In3AlSb3As (Pm) by PET-OMAD-S (machine-learned potential) -> formation energy -0.10 eV/atom
HfPd4Al3 (R-3m), Ta-on-Hf substitution (TaHf), on 1 of 4 sublattice sites by r²SCAN+rVV10 -> density of states within about 0.4 eV of the Fermi level 0.432 states/eV per atom
MnPd14Au (P4/mmm), neutral antisite Au on the Pd sublattice (AuPd) (site 3 of 5), supercell of 32 atoms by HSE06 -> density of states within about 0.4 eV of the Fermi level 0.545 states/eV per atom, spin polarisation near the Fermi level -58.31 %, net spin moment of the cell 18.34 μB, largest spin moment on one atom 4.470 μB
Sc2PdCu (110) (P4/mmm), 6.9 Å thick film by PBEsol -> density of states within about 0.2 eV of the Fermi level 0.924 states/eV per atom
SrMg4Ga2 (100) (Cmmm), 11.3 Å thick film by HISS -> work function 3.75 eV
Sr2Pt3AgSn4 (P-4m2) by WC -> density of states within about 0.4 eV of the Fermi level 0.462 states/eV per atom
SrAuZn2Sn (I4mm), neutral Au vacancy (VAu), 25-atom supercell, elemental reference states by SevenNet-0 (machine-learned potential) -> formation energy 0.82 eV
HfPt4S4Se6 (C2/m), sheet, 2 layers by r²SCAN+D3(BJ) -> mean distance to the nearest neighbour 2.474 Å, height between the outermost atoms 8.777 Å, mean spacing of the layers 5.631 Å
α-TiAu (100), 9.9 Å thick film by PBEsol -> density of states within about 0.2 eV of the Fermi level 0.896 states/eV per atom
MgBeSi2P4 (I-4), Ga-on-Si substitution (GaSi) (site 1 of 2), on 1 of 10 sublattice sites by r2SCAN -> lattice constant a 5.352 Å, lattice constant c 10.52 Å, mean distance from the doped site to its 4 nearest neighbours 2.340 Å, change in volume per atom 0.579 %
KAt (001) (Fm-3m), 14.4 Å thick film by WC (remark: doubtful: it includes the strain energy of another functional's geometry) -> surface energy 0.08 J/m2
SnGe3O8 (P2/m), neutral Ge vacancy (VGe) (site 1 of 2), supercell of 48 atoms by r2SCAN -> net spin moment of the cell 4 μB, largest spin moment on one atom 0.751 μB
CoCu6Al (R-3m) by PBEsol (remark: without LO-TO splitting) -> highest zone-center phonon 308 cm-1
Sn7Si9 (Pmm2) by vdW-DF3-opt1 -> calculated gap between filled and empty levels 0.000 eV
hexagonal close-packed Ru, vanadium substitutional, V doping level: 6.25% by LDA -> density of states within about 0.4 eV of the Fermi level 0.833 states/eV per atom
NbW2MoS8 (Imm2), Ga substituting for W, 1 in 4 by HISS -> density of states within about 0.4 eV of the Fermi level 0.274 states/eV per atom
Y2Co2Zn (100) (Immm), 4.0 Å thick film by N12 -> density of states within about 0.2 eV of the Fermi level 0.889 states/eV per atom
Ta4CoAl (P4/mcc), neutral Ta vacancy (VTa), supercell of 24 atoms by PBEsol -> density of states within about 0.4 eV of the Fermi level 0.880 states/eV per atom
Y5Cu4Ga (110) (P4/mmm), 7.3 Å thick film by HSE06 -> calculated band gap 0.00 eV
V11Co (Immm), (001) surface, 6.1 Å film by LDA -> density of states within about 0.2 eV of the Fermi level 1.740 states/eV per atom
SrCaCu2O4 (I4/mmm) by LDA (remark: doubtful: it includes the strain energy of another functional's geometry) -> energy of mixing from SrCuO2 and CaCuO2 in the P4/mmm structure 17.63 meV/atom
AmP (Fm-3m), (110) surface, 6.0 Å film by HLE17 -> density of states within about 0.2 eV of the Fermi level 0.706 states/eV per atom, spin polarisation near the Fermi level 86.99 %, largest spin moment on one atom 6.673 μB
Co2AgCu2Al5 (Cm) by PBEsol -> density of states within about 0.2 eV of the Fermi level 0.398 states/eV per atom, shear modulus (Hill average) 67.52 GPa, Young's modulus (Hill average) 174.0 GPa, Poisson's ratio (Hill average) 0.288, longitudinal speed of sound in a polycrystal 6.185 km/s, transverse speed of sound in a polycrystal 3.373 km/s
Cu2VSe4 (P-42m) by rev-vdW-DF2 -> volume 23.0 Å³/atom